First-principles data

Within r2SCAN+rVV10, a C atom (in C7H11HfN; bonded to H, 2 C and Hf; one of 5 alike) of the adsorbed product of the step O-H* + O-Hf(C5H5)(NMe2)2* → (O)2Hf(C5H5)(NMe2)* + HNMe2 (earlier: HfCp(NMe2)3 binds at O-H and loses NMe2 as HNMe2) on hydroxylated m-ZrO2(001) at a bridging OH coverage of 7.5 nm⁻² (surface coverage 0.93 nm⁻²) (remark: the product may have lower forms) is found to have a bond length C-H of 1.08 Å, a shortest bond length C-C of 1.41 Å, a longest bond length C-C of 1.42 Å, a bond length C-Hf of 2.57 Å and a height above the adsorbate-free surface's top heavy atom of 3.5 Å. Within r2SCAN+rVV10, a C atom (in C8H23N4Ta; bonded to 2 H and N) of the adsorbed product of the step O-Ta(NMe2)4* + H → O-Ta(NMe2)3(NMeCH2)* + H2 (earlier: Ta(NMe2)5 binds at O-H and loses NMe2 as HNMe2) on α-cristobalite SiO2(101) with 4.9 single silanols per nm² (coverage 0.61 per nm²) (remark: the product may have lower forms) is found to have a bond length C-H of 1.08 Å, a bond length C-N of 1.34 Å and a height above the adsorbate-free surface's top heavy atom of 4.9 Å. A C atom (in C3H8AlO2; bonded to 3 H and C; one of 2 alike) of the adsorbed product of the step O-AlMe(OiPr)* + H2O → O-Al(OH)(OiPr)* + CH4 (earlier: AlMe2(OiPr) monomer binds at O-H and loses Me as CH4) on amorphous Ta2O5 bearing 4.7 OH groups per square nanometer (surface coverage 0.79 nm⁻²) was studied in r2SCAN+rVV10 (remark: one small patch, and a learned potential made the glass; the surface is metastable, as it has a lower form; the product may have lower forms), where its bond length C-H equals 1.09 Å, its bond length C-C equals 1.52 Å and its height above the adsorbate-free surface's top heavy atom equals 3.2 Å.